In the lab, TaS2 (phase not stated) shows a formation enthalpy of -354 kJ/mol (298.15 K).
Task: estimate the rev-vdW-DF2 result for 1T-tantalum disulphide.
Answer: formation energy -1.11 eV/atom

Experimentally, SiO2 (alpha quartz, P3121) has a formation enthalpy of -910.94 kJ/mol.
Task: estimate the r2SCAN meta-GGA result for silicon(IV) oxide (SiO₂) (I-4, #82).
Answer: formation energy -3.03 eV/atom

Q: What does r2SCAN meta-GGA give for half-Heusler ScPtSn?
A: The formation energy is -1.11 eV/atom.

Q: What does r2SCAN meta-GGA give for BeZnC (F-43m, #216)?
A: The formation energy is 0.40 eV/atom.

Task: estimate the r2SCAN meta-GGA result for Na₂Sn₂S₃ (Cm, #8).
Answer: formation energy -0.89 eV/atom

Q: What does r2SCAN meta-GGA give for Zr₂H₃S₂ (R-3m, #166)?
A: The formation energy is -0.98 eV/atom.

Task: estimate the optB86b-vdW result for InSbSeS₂ (R-3m, #166).
Answer: formation energy -0.40 eV/atom

Task: estimate the r2SCAN meta-GGA result for Al₈Si (I4/mmm, #139).
Answer: formation energy 0.06 eV/atom

In experiments on PbO (red, P4/nmm), the formation enthalpy is -49.61 kcal/mol (298 K, cell e.m.f.).
Task: estimate the r2SCAN meta-GGA result for plumbous oxide (PbO) (Ibam, #72).
Answer: formation energy -1.23 eV/atom

Task: estimate the r2SCAN meta-GGA result for CaZnF4 (I41/a).
Answer: formation energy -3.40 eV/atom

Q: What does optB86b-vdW give for Pb₂S₅ (C2, #5)?
A: The formation energy is -0.31 eV/atom.

Q: What does r2SCAN meta-GGA give for Sc2Ni2GeTe (I-42d)?
A: The formation energy is -0.90 eV/atom.

Task: estimate the r2SCAN meta-GGA result for LiCu₂Mn₅Te₈ (P-4m2, #115).
Answer: formation energy -0.44 eV/atom

Task: estimate the r2SCAN+rVV10 result for NbVTe₂Cl₆O₂F₈ (Pm, #6).
Answer: formation energy -2.10 eV/atom

Q: What does r2SCAN meta-GGA give for K₂Ba₃Ta₂W₂O₁₅ (P-3m1, #164)?
A: The formation energy is -2.92 eV/atom.

Q: What does r2SCAN+rVV10 give for BiTaS₂ (P6₃/mmc, #194)?
A: The formation energy is -0.93 eV/atom.

Task: estimate the r2SCAN meta-GGA result for La₂Co₂Al (C2/c, #15).
Answer: formation energy -0.13 eV/atom

Task: estimate the r2SCAN meta-GGA result for HgAsP (Pna2₁, #33).
Answer: formation energy 0.02 eV/atom

Q: What does r2SCAN+U give for Ni₆CrO₈ (Fm-3m, #225)?
A: The formation energy is -1.36 eV/atom.

Task: estimate the DFT (PBEsol) result for Ca₂ReC₂ (Pnma, #62).
Answer: formation energy 0.00 eV/atom

Q: What does r2SCANh give for ZrTi₃O₈ (P2, #3)?
A: The formation energy is -3.44 eV/atom.

Q: What does r2SCAN meta-GGA give for Ge₉O₃N₁₀ (P6₃/m, #176)?
A: The formation energy is -0.47 eV/atom.

Measurements on Bi2Ge3Te6 (R-3m) find a formation enthalpy of -234 kJ/mol.
Task: estimate the r2SCAN+rVV10 result for Bi₂Ge₃Te₆ (R-3m, #166).
Answer: formation energy -0.13 eV/atom

Q: What does HSE06 hybrid DFT give for Na₃Ba₂NbP₄ (Cmc2₁, #36)?
A: The formation energy is -0.79 eV/atom.